Calculated properties

According to r²SCAN, a Zn atom (bonded to 4 O; 2.65 Å from the defect) at interstitial H (charge -1; as H on metal; nearest metals In at 1.8 Å, Zn at 2.7 Å, Zn at 2.7 Å, Ga at 2.9 Å and Ga at 3.3 Å) in amorphous InGaZnO4 of low density (5.24 g/cm³) (remark: not checked against measurements; a learned potential made the glass; usually not the lowest form at this charge; without the cell's charged background, about 0.2 eV higher per unit of positive charge; with the core hole its sign may differ) has an initial-state Zn 1s binding-energy shift (relative to its element's mean in the defect-free film) of -0.42 eV and an initial-state Zn 1s binding-energy shift (relative to the same atom without the defect) of -0.20 eV.